{"compound": "MgO(111) after surface hydroxylation, with 13.1 OH/nm² in bridging positions", "system": "F atom (bonded to 3 Mg of the surface; accepting an H bond from O) of reacted HF (split into F (on Mg) and H2O (with OH from the slab, with no bond to the surface)), adsorbed at a surface density of 1.09 × 10¹⁴ per cm²", "method": "r²SCAN+rVV10", "remark": "other products may be lower", "closest F–Mg contact distance to the surface [Å]": 2.02, "max. F-Mg bond length (adsorbate-substrate) [Å]": 2.03, "H-bond distance as acceptor, measured to the H on the donor O [Å]": 1.69, "height h above the top non-H atom of the adsorbate-free slab [Å]": 0.0}